DFT results

At the transition-state theory on rev-vdW-DF2//r2SCAN+rVV10 (no better than guessing on published processes) level, the initial uptake of MoO2Br2 after the inhibitor bis(dimethylamino)dimethylsilane (100 Pa; a full layer wherever it stays) on TiN(100) (bare) versus OH-terminated a-SiO2 at 4.1 per nm² (p_precursor = 10 Pa) (remark: this method missed its lab check on sticking probabilities; first steps on ideal surfaces, not a film's selectivity; one patch of a glass that a learned potential made; the slab has a lower form; this approach missed its lab check on selectivity) shows a log₁₀(r(TiN(100))/r(SiO2)), T = 250 °C of 7.2.